{"formula": "orthorhombic ErGa", "sg": "Cmcm, #63", "xc": "r2SCAN meta-GGA", "absorption of a small sphere in water (400 to 700 nm) [μm²/μm³]": 19, "absorption of a small sphere in water (700 to 1350 nm) [μm²/μm³]": 6.9}
{"formula": "tetragonal CrFe7", "sg": "I4/mmm, #139", "xc": "r2SCAN meta-GGA", "absorption of a small sphere in water (400 to 700 nm) [μm²/μm³]": 12, "absorption of a small sphere in water (700 to 1350 nm) [μm²/μm³]": 3.8}
{"formula": "hexagonal AlB2GaTa4", "sg": "P-6m2, #187", "xc": "r2SCAN meta-GGA", "absorption of a small sphere in water (400 to 700 nm) [μm²/μm³]": 12, "absorption of a small sphere in water (700 to 1350 nm) [μm²/μm³]": 5.6}
{"formula": "orthorhombic In3Pt4Sr2", "sg": "Cmce, #64", "xc": "r2SCAN meta-GGA", "absorption of a small sphere in water (400 to 700 nm) [μm²/μm³]": 23, "absorption of a small sphere in water (700 to 1350 nm) [μm²/μm³]": 4.9}
{"formula": "monoclinic Ir2MgNi", "sg": "C2/m, #12", "xc": "r2SCAN meta-GGA", "absorption of a small sphere in water (400 to 700 nm) [μm²/μm³]": 14, "absorption of a small sphere in water (700 to 1350 nm) [μm²/μm³]": 3.6}
{"formula": "Ca4Al3Si", "sg": "Pmm2", "xc": "r2SCAN meta-GGA", "absorption of a small sphere in water (400 to 700 nm) [μm²/μm³]": 23, "absorption of a small sphere in water (700 to 1350 nm) [μm²/μm³]": 7.3}
{"formula": "monoclinic Ag5Ga4Zn", "sg": "C2/m, #12", "xc": "r2SCAN meta-GGA", "absorption of a small sphere in water (400 to 700 nm) [μm²/μm³]": 9.7, "absorption of a small sphere in water (700 to 1350 nm) [μm²/μm³]": 2.7}
{"formula": "monoclinic CuIn2La2", "sg": "C2/m, #12", "xc": "r2SCAN meta-GGA", "absorption of a small sphere in water (400 to 700 nm) [μm²/μm³]": 20, "absorption of a small sphere in water (700 to 1350 nm) [μm²/μm³]": 6.3}
{"formula": "tetragonal B2IrLa2N2Ru", "sg": "P-4m2, #115", "xc": "r2SCAN meta-GGA", "absorption of a small sphere in water (400 to 700 nm) [μm²/μm³]": 21, "absorption of a small sphere in water (700 to 1350 nm) [μm²/μm³]": 7.0}
{"formula": "orthorhombic Al4CaNi2", "sg": "Pnma, #62", "xc": "r2SCAN meta-GGA", "absorption of a small sphere in water (400 to 700 nm) [μm²/μm³]": 20, "absorption of a small sphere in water (700 to 1350 nm) [μm²/μm³]": 4.0}
{"formula": "Pd4Cu2B", "sg": "C2/m", "xc": "r2SCAN meta-GGA", "absorption of a small sphere in water (400 to 700 nm) [μm²/μm³]": 24, "absorption of a small sphere in water (700 to 1350 nm) [μm²/μm³]": 5.2}
{"formula": "tetragonal NTeU", "sg": "P4/nmm, #129", "xc": "r2SCAN meta-GGA", "absorption of a small sphere in water (400 to 700 nm) [μm²/μm³]": 15, "absorption of a small sphere in water (700 to 1350 nm) [μm²/μm³]": 4.2}
{"formula": "tetragonal In2MgZr2", "sg": "P4/mbm, #127", "xc": "r2SCAN meta-GGA", "absorption of a small sphere in water (400 to 700 nm) [μm²/μm³]": 18, "absorption of a small sphere in water (700 to 1350 nm) [μm²/μm³]": 5.0}
{"formula": "Zr6IrIn", "sg": "R-3", "xc": "r2SCAN meta-GGA", "absorption of a small sphere in water (400 to 700 nm) [μm²/μm³]": 15, "absorption of a small sphere in water (700 to 1350 nm) [μm²/μm³]": 4.2}
{"formula": "hexagonal GdPo (gadolinium polonide)", "sg": "P-6m2, #187", "xc": "r2SCAN+rVV10", "absorption of a small sphere in water (400 to 700 nm) [μm²/μm³]": 10, "absorption of a small sphere in water (700 to 1350 nm) [μm²/μm³]": 3.9}
{"formula": "CaRu2GeAs", "sg": "I4mm", "xc": "r2SCAN meta-GGA", "absorption of a small sphere in water (400 to 700 nm) [μm²/μm³]": 15, "absorption of a small sphere in water (700 to 1350 nm) [μm²/μm³]": 7.5}
{"formula": "ScTiZn6", "sg": "P-6m2", "xc": "r2SCAN meta-GGA", "absorption of a small sphere in water (400 to 700 nm) [μm²/μm³]": 16, "absorption of a small sphere in water (700 to 1350 nm) [μm²/μm³]": 5.6}
{"formula": "monoclinic Pt3RhTa4", "sg": "C2/m, #12", "xc": "r2SCAN meta-GGA", "absorption of a small sphere in water (400 to 700 nm) [μm²/μm³]": 12, "absorption of a small sphere in water (700 to 1350 nm) [μm²/μm³]": 5.2}
{"formula": "tetragonal Hf4Rh5Ti", "sg": "P4/mmm, #123", "xc": "r2SCAN meta-GGA", "absorption of a small sphere in water (400 to 700 nm) [μm²/μm³]": 18, "absorption of a small sphere in water (700 to 1350 nm) [μm²/μm³]": 7.1}
{"formula": "MgPt6Zn8", "sg": "R-3", "xc": "r2SCAN meta-GGA", "absorption of a small sphere in water (400 to 700 nm) [μm²/μm³]": 21, "absorption of a small sphere in water (700 to 1350 nm) [μm²/μm³]": 3.4}
{"formula": "orthorhombic B2Ir2Nd", "sg": "Fddd, #70", "xc": "r2SCAN meta-GGA", "absorption of a small sphere in water (400 to 700 nm) [μm²/μm³]": 11, "absorption of a small sphere in water (700 to 1350 nm) [μm²/μm³]": 9.8}
{"formula": "tetragonal Al2Pd5Y2Zr", "sg": "P4/mbm, #127", "xc": "r2SCAN meta-GGA", "absorption of a small sphere in water (400 to 700 nm) [μm²/μm³]": 24, "absorption of a small sphere in water (700 to 1350 nm) [μm²/μm³]": 7.0}
{"formula": "rhombohedral Ga3MgRh4", "sg": "R-3m, #166", "xc": "r2SCAN meta-GGA", "absorption of a small sphere in water (400 to 700 nm) [μm²/μm³]": 15, "absorption of a small sphere in water (700 to 1350 nm) [μm²/μm³]": 6.1}
{"formula": "hexagonal Pd3Sc2Si", "sg": "P63/mmc, #194", "xc": "r2SCAN meta-GGA", "absorption of a small sphere in water (400 to 700 nm) [μm²/μm³]": 16, "absorption of a small sphere in water (700 to 1350 nm) [μm²/μm³]": 4.7}
{"formula": "tetragonal AgMg2Pt2Sc5", "sg": "P4/mbm, #127", "xc": "r2SCAN meta-GGA", "absorption of a small sphere in water (400 to 700 nm) [μm²/μm³]": 24, "absorption of a small sphere in water (700 to 1350 nm) [μm²/μm³]": 6.6}
{"formula": "hexagonal ErInPt", "sg": "P-62m, #189", "xc": "r2SCAN meta-GGA", "absorption of a small sphere in water (400 to 700 nm) [μm²/μm³]": 16, "absorption of a small sphere in water (700 to 1350 nm) [μm²/μm³]": 7.5}
{"formula": "hexagonal Ag3AsCa3Sb2", "sg": "P-62m, #189", "xc": "r2SCAN meta-GGA", "absorption of a small sphere in water (400 to 700 nm) [μm²/μm³]": 8.3, "absorption of a small sphere in water (700 to 1350 nm) [μm²/μm³]": 2.1}
{"formula": "orthorhombic Cu5GeNi6", "sg": "Immm, #71", "xc": "r2SCAN meta-GGA", "absorption of a small sphere in water (400 to 700 nm) [μm²/μm³]": 19, "absorption of a small sphere in water (700 to 1350 nm) [μm²/μm³]": 4.4}
{"formula": "Ba2Ag3Zn2", "sg": "Cmcm", "xc": "r2SCAN meta-GGA", "absorption of a small sphere in water (400 to 700 nm) [μm²/μm³]": 33, "absorption of a small sphere in water (700 to 1350 nm) [μm²/μm³]": 5.2}
{"formula": "SrNi5Si2", "sg": "Immm", "xc": "r2SCAN meta-GGA", "absorption of a small sphere in water (400 to 700 nm) [μm²/μm³]": 22, "absorption of a small sphere in water (700 to 1350 nm) [μm²/μm³]": 5.0}
{"formula": "monoclinic Ag3Al2Zn4", "sg": "C2/m, #12", "xc": "r2SCAN meta-GGA", "absorption of a small sphere in water (400 to 700 nm) [μm²/μm³]": 11, "absorption of a small sphere in water (700 to 1350 nm) [μm²/μm³]": 2.0}
{"formula": "ScHfIrZn", "sg": "F-43m", "xc": "r2SCAN meta-GGA", "absorption of a small sphere in water (400 to 700 nm) [μm²/μm³]": 15, "absorption of a small sphere in water (700 to 1350 nm) [μm²/μm³]": 6.0}